Ta(HCl)NCl* → TaNCl* + HCl* on TaN(10-11) (ε phase, N-term.); harmonic transition-state theory on r²SCAN+rVV10//rev-vdW-DF2 (remark: the same calculation in rev-vdW-DF2 missed its lab check on barriers; a reactant or product has no intact minimum); log10 of the forward rate coefficient in s⁻¹ at 200 °C: 8.9; log10 of the forward rate coefficient in s⁻¹ at 300 °C: 9.7; log10 of the forward rate coefficient in s⁻¹ at 400 °C: 10.2
InGaZnO4 (amorphous, 6.9 surface OH per nm²), Cl atom (in Cl3HOTa; bonded to Ta) of the adsorbed product of the step O-TaCl4* + H2O → O-TaCl3(OH)* + HCl (earlier: TaCl5 binds at O-H and loses Cl as HCl), coverage 0.86 per nm²; r²SCAN ΔSCF on r²SCAN+rVV10 geometries (remark: its lab check passed, but had no case like this; one small patch, and a learned potential made the glass; the surface is metastable, as it has a lower form; the product may have lower forms); chlorine 2p3/2 ionisation energy referred to the adsorbate-free surface's vacuum level after calibration against a single measured line: 204.04 eV
RhSi in Pnma, Pt on Si's site; DFT-r2SCAN; defect relaxation volume (192-site supercell): 5.9 Å^3; d_min(defect–Si): 2.42 Å; off-centre displacement of the Pt defect atom from its site: 0.17 Å; Bader charge on the Pt point-defect atom: -0.86 e
In-Ga-Zn oxide (amorphous, 2:1:1 metal atomic ratio), Ga atom (bonded to 4 O at 1.82 to 1.89 Å), defect-free, quenched sample 4; LAK on r²SCAN geometries (remark: such values missed their lab check; a learned potential made the glass); ⁷¹Ga C_Q: 8.6 MHz
polar orthorhombic HfO2 in Pca21, #29, molybdenum substitutional on hafnium; DD-RSH-CAM (remark: less sure for a partly filled d or f shell; a charge may not be stable); (-/2-) double acceptor level above the valence band: 6.22 eV; (-/2-) double acceptor level below the conduction band: 0.89 eV; (2-/3-) triple acceptor level above the valence band: 6.29 eV; (2-/3-) triple acceptor level below the conduction band: 0.81 eV; (3-/4-) transition level above the valence band: 6.30 eV; (3-/4-) transition level below the conduction band: 0.81 eV
β-Si3N4(0001) substrate with reactive-site densities of 6.0 NH2/nm² and 6.0 NH/nm², reaction N-H* + SiCl4 → N-SiCl3* + HCl (first ligand exchange), 1.50 nm² cell; transition-state theory on ωB97M-V//r²SCAN+rVV10 (remark: r2SCAN+rVV10 missed its lab check on barriers; a lower path may exist); log10 of the rate constant in s⁻¹ from the adsorbed state at 300 °C: 11.4; log10 of the rate constant in s⁻¹ from the adsorbed state at 400 °C: 11.6
NiSi2, (112) surface, fluorite structure, unreconstructed, terrace ending in a whole Si-Ni-Si layer, vicinal to (111), third lowest-energy edge termination in PBEsol at midway chemical potentials, whose least coordinated atom is Ni with 4 neighbours, with 1 fewer Si atom per period than the crystal and its terraces would have; r²SCAN+rVV10 on rescaled PBEsol geometries (remark: not checked against measurements); surface formation energy (chemical potentials midway between the pure elements' limits): 1.7 J/m^2
clean C54-TiSi2(001) surface, reaction [C4H10O3P]H* + Hf(NMe2)4 → [C4H10O3P]Hf(NMe2)3* + HNMe2 (Hf(NMe2)4 = tetrakis(dimethylamido)hafnium) at a full inhibitor layer of butylphosphonic acid (bound by BuPO3H2 → PC4H10O3* + H*; 3.8 per nm²), 1.57 nm² cell; optB88-vdW//r²SCAN+rVV10 (remark: not checked against measurements; other bonds change too; the slab has a lower form); E(adsorbed products) − E(separated reactants): -1.56 eV; E(separated products) − E(separated reactants): -0.55 eV
(0001) face of 4H-SiC with one hydrogen atom bonded to every surface silicon atom, etch step (*C)3SiH + H2O(g) → (*C)2SiH(OH) + *CH (H2O breaking the Si-C back bond), 0.98 nm² cell; transition-state theory on RPBE//r²SCAN+rVV10 (remark: r2SCAN+rVV10 missed its lab check on barriers; on the hexagonally stacked one of this polytype's two terraces); log base 10 of the number of barrier crossings per second per open site from the gas at 25 °C and 1 Torr: -45.1; log base 10 of the number of barrier crossings per second per open site from the gas at 250 °C and 1 Torr: -24.9; log base 10 of the number of barrier crossings per second per open site from the gas at 600 °C and 1 Torr: -14.0
bare (111) face of copper, reaction HfCp(NMe2)3 → C11H22HfN3* + H* (by C-H scission; HfCp(NMe2)3 = (cyclopentadienyl)tris(dimethylamido)hafnium) at a full inhibitor layer of pivalic acid (bound by tBuCOOH → C5H9O2* + ½ H2; 3.4 per nm²), less one molecule per cell,, 1.48 nm² cell; optB88-vdW//r²SCAN+rVV10 (remark: not checked against measurements; an unconfirmed saddle; the inhibitors move aside, over an unknown barrier); ETS − E(separated reactants): 0.37 eV; ΔE‡ (from the adsorbed state): 1.76 eV; transition-state energy difference between the inhibited and uninhibited surfaces (inhibited − uninhibited, each at its best site): 0.90 eV
the reaction HCl* + O* → OH* + Cl* on Co/Si-terminated CoSi(100); optB88-vdW//rev-vdW-DF2 (remark: the same calculation in rev-vdW-DF2 missed its lab check; no saddle, as the path falls straight to the products); top of the proposed energy profile, referenced to the individually adsorbed reactants: 0.14 eV
cubic diamond (C), substitutional chromium impurity, neutral, 2 unpaired electrons, 1e20 defects/cm³, 300 K, relaxation-time approximation; PBEsol (partly with r²SCAN force constants) + T-matrix and Boltzmann transport (remark: the same calculation in r2SCAN missed its lab check; leaves out scattering by the defect's spin or reorientation; from a small supercell, whose images affect the defect strongly); frequency at which the cumulative κL reaches 50% of its total: 8.2 THz; cutoff phonon mean free path for 50% accumulation of κ_lat: 270 nm